{"compound": "gaseous IrBr4", "system": "name: iridium tetrabromide", "method": "G0W0@ωB97X-D3(BJ)//ωB97X-D3(BJ)", "remark": "not checked against measurements; a ground state's spin is unsure", "binding energy of occupied level 13 (counted from the highest, with levels of like energy grouped) [eV]": 13.8, "binding energy of occupied level 14 (counted from the highest, with levels of like energy grouped) [eV]": 14.3, "binding energy of occupied level 15 (counted from the highest, with levels of like energy grouped) [eV]": 24.3, "binding energy of occupied level 16 (counted from the highest, with levels of like energy grouped) [eV]": 24.8}
{"compound": "gaseous CoOCl", "system": "name: chlorooxocobalt", "method": "G0W0@ωB97X-D3(BJ)//ωB97X-D3(BJ)", "remark": "not checked against measurements", "binding energy of occupied level 13 (counted from the highest, with levels of like energy grouped) [eV]": 16.4, "binding energy of occupied level 14 (counted from the highest, with levels of like energy grouped) [eV]": 24.6, "binding energy of occupied level 15 (counted from the highest, with levels of like energy grouped) [eV]": 27.9, "binding energy of occupied level 16 (counted from the highest, with levels of like energy grouped) [eV]": 30.2}
{"compound": "gaseous Re(OMe)", "system": "name: methoxorhenium", "method": "G0W0@ωB97X-D3(BJ)//ωB97X-D3(BJ)", "remark": "not checked against measurements", "binding energy of occupied level 13 (counted from the highest, with levels of like energy grouped) [eV]": 30.6}
{"compound": "gaseous MoCl5(NHMe2)", "system": "name: pentachloro(dimethylamine)molybdenum", "method": "G0W0@ωB97X-D3(BJ)//ωB97X-D3(BJ)", "remark": "not checked against measurements", "binding energy of occupied level 13 (counted from the highest, with levels of like energy grouped) [eV]": 14.0, "binding energy of occupied level 14 (counted from the highest, with levels of like energy grouped) [eV]": 14.3, "binding energy of occupied level 15 (counted from the highest, with levels of like energy grouped) [eV]": 14.3, "binding energy of occupied level 16 (counted from the highest, with levels of like energy grouped) [eV]": 14.9, "binding energy of occupied level 17 (counted from the highest, with levels of like energy grouped) [eV]": 16.3, "binding energy of occupied level 18 (counted from the highest, with levels of like energy grouped) [eV]": 17.0}
{"compound": "gaseous Ru(C6H6)(cod)", "system": "name: (benzene)(1,5-cyclooctadiene)ruthenium", "method": "G0W0@ωB97X-D3(BJ)//ωB97X-D3(BJ)", "remark": "not checked against measurements", "binding energy of occupied level 13 (counted from the highest, with levels of like energy grouped) [eV]": 13.9, "binding energy of occupied level 14 (counted from the highest, with levels of like energy grouped) [eV]": 14.5, "binding energy of occupied level 15 (counted from the highest, with levels of like energy grouped) [eV]": 14.9, "binding energy of occupied level 16 (counted from the highest, with levels of like energy grouped) [eV]": 15.1, "binding energy of occupied level 17 (counted from the highest, with levels of like energy grouped) [eV]": 15.2, "binding energy of occupied level 18 (counted from the highest, with levels of like energy grouped) [eV]": 15.8}
{"compound": "gaseous PdH(acac)", "system": "name: (acetylacetonato)hydridopalladium", "method": "G0W0@ωB97X-D3(BJ)//ωB97X-D3(BJ)", "remark": "not checked against measurements", "binding energy of occupied level 13 (counted from the highest, with levels of like energy grouped) [eV]": 15.1, "binding energy of occupied level 14 (counted from the highest, with levels of like energy grouped) [eV]": 16.2, "binding energy of occupied level 15 (counted from the highest, with levels of like energy grouped) [eV]": 16.6, "binding energy of occupied level 16 (counted from the highest, with levels of like energy grouped) [eV]": 17.7, "binding energy of occupied level 17 (counted from the highest, with levels of like energy grouped) [eV]": 19.3, "binding energy of occupied level 18 (counted from the highest, with levels of like energy grouped) [eV]": 22.6}
{"compound": "gaseous V(NEtMe)3", "system": "name: tris(ethylmethylamido)vanadium", "method": "G0W0@ωB97X-D3(BJ)//ωB97X-D3(BJ)", "remark": "not checked against measurements", "binding energy of occupied level 13 (counted from the highest, with levels of like energy grouped) [eV]": 12.3, "binding energy of occupied level 14 (counted from the highest, with levels of like energy grouped) [eV]": 12.6, "binding energy of occupied level 15 (counted from the highest, with levels of like energy grouped) [eV]": 13.1, "binding energy of occupied level 16 (counted from the highest, with levels of like energy grouped) [eV]": 13.4, "binding energy of occupied level 17 (counted from the highest, with levels of like energy grouped) [eV]": 14.2, "binding energy of occupied level 18 (counted from the highest, with levels of like energy grouped) [eV]": 14.7}
{"compound": "gaseous TiF3(NMe2)", "system": "name: (dimethylamido)trifluorotitanium", "method": "G0W0@ωB97X-D3(BJ)//ωB97X-D3(BJ)", "remark": "not checked against measurements", "binding energy of occupied level 13 (counted from the highest, with levels of like energy grouped) [eV]": 16.7, "binding energy of occupied level 14 (counted from the highest, with levels of like energy grouped) [eV]": 20.8, "binding energy of occupied level 15 (counted from the highest, with levels of like energy grouped) [eV]": 23.8, "binding energy of occupied level 16 (counted from the highest, with levels of like energy grouped) [eV]": 28.2, "binding energy of occupied level 17 (counted from the highest, with levels of like energy grouped) [eV]": 35.5}
{"compound": "gaseous LaCl2(OSiMe3)", "system": "name: dichloro(trimethylsiloxo)lanthanum", "method": "G0W0@ωB97X-D3(BJ)//ωB97X-D3(BJ)", "remark": "not checked against measurements", "binding energy of occupied level 13 (counted from the highest, with levels of like energy grouped) [eV]": 22.9, "binding energy of occupied level 14 (counted from the highest, with levels of like energy grouped) [eV]": 23.0, "binding energy of occupied level 15 (counted from the highest, with levels of like energy grouped) [eV]": 25.7, "binding energy of occupied level 16 (counted from the highest, with levels of like energy grouped) [eV]": 26.9, "binding energy of occupied level 17 (counted from the highest, with levels of like energy grouped) [eV]": 27.0, "binding energy of occupied level 18 (counted from the highest, with levels of like energy grouped) [eV]": 29.7}
{"compound": "gaseous Zr(CH2SiMe3)Cl3", "system": "name: trichloro(trimethylsilylmethyl)zirconium", "method": "G0W0@ωB97X-D3(BJ)//ωB97X-D3(BJ)", "remark": "not checked against measurements", "binding energy of occupied level 13 (counted from the highest, with levels of like energy grouped) [eV]": 15.8, "binding energy of occupied level 14 (counted from the highest, with levels of like energy grouped) [eV]": 21.4, "binding energy of occupied level 15 (counted from the highest, with levels of like energy grouped) [eV]": 22.2, "binding energy of occupied level 16 (counted from the highest, with levels of like energy grouped) [eV]": 23.2, "binding energy of occupied level 17 (counted from the highest, with levels of like energy grouped) [eV]": 24.4, "binding energy of occupied level 18 (counted from the highest, with levels of like energy grouped) [eV]": 38.2}
{"compound": "gaseous P(OEt)2", "system": "name: diethoxophosphorus", "method": "G0W0@ωB97X-D3(BJ)//ωB97X-D3(BJ)", "remark": "not checked against measurements", "binding energy of occupied level 13 (counted from the highest, with levels of like energy grouped) [eV]": 15.1, "binding energy of occupied level 14 (counted from the highest, with levels of like energy grouped) [eV]": 16.2, "binding energy of occupied level 15 (counted from the highest, with levels of like energy grouped) [eV]": 16.8, "binding energy of occupied level 16 (counted from the highest, with levels of like energy grouped) [eV]": 17.2, "binding energy of occupied level 17 (counted from the highest, with levels of like energy grouped) [eV]": 18.9, "binding energy of occupied level 18 (counted from the highest, with levels of like energy grouped) [eV]": 19.1}
{"compound": "gaseous GeF4(NHMe2)", "system": "name: (dimethylamine)tetrafluorogermanium", "method": "G0W0@ωB97X-D3(BJ)//ωB97X-D3(BJ)", "binding energy of occupied level 13 (counted from the highest, with levels of like energy grouped) [eV]": 17.8, "binding energy of occupied level 14 (counted from the highest, with levels of like energy grouped) [eV]": 18.6, "binding energy of occupied level 15 (counted from the highest, with levels of like energy grouped) [eV]": 19.9}